First-principles data

At the ωB97M-V//PBE0-D3(BJ) level, gaseous Co(CO)3(NO) (remark: spin-contaminated) shows an energy of the triplet relative to the broken-symmetry singlet of 85.3 kJ/mol.